Calculated properties

With r2SCAN+rVV10 with HSE06 band edges, we obtain for Ni3Ge(100)/Cu2ZnSnS4(001) (remark: this method failed a lab check: a barrier's change between two metals on one substrate) an electron barrier height of 0.14 eV and a hole barrier height of 1.19 eV. Calculations on TiNi2Ga on top of β-Ga2O3(100) with DFT-r2SCAN yield an interface energy E_int of 0.00 J m⁻².